Simulation summary

1. SiH$_3$N(CH$_3$)$_2$ surface species on a TaSi$_2$(10-12) slab with silicon termination: detailed balance with unit sticking on optB88-vdW//rev-vdW-DF2 (remark: the same calculation in rev-vdW-DF2 missed its lab check on binding energies; some starts fell apart, so it may be short-lived) log10 of the desorption rate constant in s⁻¹ (200 °C) 3.9, log10 of the desorption rate constant in s⁻¹ (300 °C) 6.5, log10 of the desorption rate constant in s⁻¹ (400 °C) 8.3